{"formula": "InGaAsSb", "sg": "Pmm2", "case": "uniaxial [010] strain of -1%", "xc": "PET-OMat-S (machine-learned potential)", "energy relative to the unstrained cell [meV/atom]": 0.676, "uniaxial stress, positive in tension [GPa]": -0.721}
{"formula": "CoPdGe2", "sg": "Pmn21", "case": "+1.5% uniaxial strain along [100]", "xc": "PET-MAD-S 1.6 (machine-learned potential)", "energy relative to the unstrained cell [meV/atom]": 1.297, "uniaxial stress, positive in tension [GPa]": 1.567}
{"formula": "paraelectric lithium niobate", "sg": "R-3c", "case": "(0001) in-plane biaxial strain of +3%", "xc": "rev-vdW-DF2", "energy relative to the unstrained cell [meV/atom]": 16.16, "mean in-plane stress, positive in tension [GPa]": 7.406}
{"formula": "YAlO3 (yttrium orthoaluminate)", "sg": "R32", "case": "(0001) in-plane biaxial strain of +1%", "xc": "MACE-MPA-0 (machine-learned potential)", "energy relative to the unstrained cell [meV/atom]": 2.407, "mean in-plane stress, positive in tension [GPa]": 3.263}
{"formula": "PdCo", "sg": "C2/m", "case": "(100) in-plane biaxial strain of -1%", "xc": "MEAM (force field)", "energy relative to the unstrained cell [meV/atom]": 4.579, "mean in-plane stress, positive in tension [GPa]": -5.844}
{"formula": "TiHf2S6", "sg": "C2/m", "case": "(001) in-plane biaxial strain of -1%", "xc": "DFT-LDA", "energy relative to the unstrained cell [meV/atom]": 2.387, "mean in-plane stress, positive in tension [GPa]": -1.980}
{"formula": "CuAu-type copper indium diselenide", "case": "(001) in-plane biaxial strain of +1%", "xc": "PBEsol+D3", "energy relative to the unstrained cell [meV/atom]": 0.828, "mean in-plane stress, positive in tension [GPa]": 0.552}
{"formula": "tetragonal BaO2", "sg": "I4/mmm", "case": "-1.6% biaxial strain in the (100) plane", "xc": "GGA-PBEsol", "energy relative to the unstrained cell [meV/atom]": 4.096, "mean in-plane stress, positive in tension [GPa]": -2.343}
{"formula": "FeSbAs", "sg": "Pmn2_1", "case": "(001) in-plane biaxial strain of -1%", "xc": "PET-OMAD-S (machine-learned potential)", "energy relative to the unstrained cell [meV/atom]": 3.151, "mean in-plane stress, positive in tension [GPa]": -3.006}
{"formula": "PbSnO3 (lead metastannate)", "sg": "Amm2", "case": "-3% strain along [001], no Poisson relaxation", "xc": "GGA-PBE", "energy relative to the unstrained cell [meV/atom]": 8.346, "uniaxial stress, positive in tension [GPa]": -6.291}
{"formula": "Ti3SiO8", "sg": "Cmmm", "case": "+3.6% shear strain between [010] and [100]", "xc": "SevenNet-l3i5+D3(BJ) (machine-learned potential)", "energy relative to the unstrained cell [meV/atom]": 1.977, "shear stress [GPa]": 1.813}
{"formula": "perovskite potassium nickel trifluoride", "case": "(001) in-plane biaxial strain of +0.8%", "xc": "GGA-PBEsol", "remark": "doubtful", "energy relative to the unstrained cell [meV/atom]": 0.588, "mean in-plane stress, positive in tension [GPa]": 1.361}
{"formula": "Y2OTe2", "sg": "P-6m2", "case": "uniaxial [0001] strain of +2%", "xc": "AM05", "energy relative to the unstrained cell [meV/atom]": 5.221, "uniaxial stress, positive in tension [GPa]": 3.107}
{"formula": "Ni6CoMn", "sg": "P4/mmm", "case": "sheared by +4.5% between the [100] and [001] axes", "xc": "MACE-MPA-0 (machine-learned potential)", "energy relative to the unstrained cell [meV/atom]": 9.097, "shear stress [GPa]": 5.781}
{"formula": "SnTiS2Se2", "case": "sheet, ε_biax = +1.5% in plane", "xc": "revPBE", "remark": "doubtful: it includes the strain energy of another functional's geometry", "energy relative to the unstrained cell [meV/atom]": -2.278}
{"formula": "SiO2", "sg": "Cmce", "case": "+1.5% uniaxial strain along [010]", "xc": "GGA-PBEsol", "energy relative to the unstrained cell [meV/atom]": 0.501, "uniaxial stress, positive in tension [GPa]": 0.339}
{"formula": "Ti2CaBaO6", "sg": "P4/mmm", "case": "(110) in-plane biaxial strain of +4.5%", "xc": "GGA-PBE", "energy relative to the unstrained cell [meV/atom]": 47.05, "mean in-plane stress, positive in tension [GPa]": 12.80}
{"formula": "B20 manganese monosilicide", "sg": "P2_13", "case": "(001) in-plane biaxial strain of -0.5%", "xc": "PET-OMat-S (machine-learned potential)", "energy relative to the unstrained cell [meV/atom]": 0.636, "mean in-plane stress, positive in tension [GPa]": -1.793}
{"formula": "ordered Sn0.25Ge0.75", "sg": "R3m", "case": "uniaxial [0001] strain of +1%", "xc": "GFN1-xTB (tight binding)", "energy relative to the unstrained cell [meV/atom]": 0.755, "uniaxial stress, positive in tension [GPa]": 0.829}
{"formula": "GaS", "case": "sheet, +3% biaxial strain in its plane", "xc": "GGA-PBE", "energy relative to the unstrained cell [meV/atom]": 13.58, "mean in-plane stress, positive in tension [N/m]": 2.529}
{"formula": "Mo6CoIr", "sg": "Pm-3", "case": "+0.75% biaxial strain in the (111) plane", "xc": "PET-OMat-S (machine-learned potential)", "energy relative to the unstrained cell [meV/atom]": 1.790, "mean in-plane stress, positive in tension [GPa]": 2.510}
{"formula": "W7Nb", "sg": "P-4m2", "case": "+1.6% uniaxial strain along [100], other dimensions held", "xc": "GGA-PBEsol", "energy relative to the unstrained cell [meV/atom]": 6.485, "uniaxial stress, positive in tension [GPa]": 9.031}
{"formula": "GaZnPS", "sg": "R3m", "case": "(0001) in-plane biaxial strain of -1.5%", "xc": "r2SCAN meta-GGA", "energy relative to the unstrained cell [meV/atom]": 5.711, "mean in-plane stress, positive in tension [GPa]": -2.951}
{"formula": "CdGa2SnO6", "sg": "P-3m1", "case": "+2% biaxial strain in the (0001) plane, other dimensions held", "xc": "CHGNet 0.3.0+D3(BJ) (machine-learned potential)", "energy relative to the unstrained cell [meV/atom]": 8.849, "mean in-plane stress, positive in tension [GPa]": 5.816}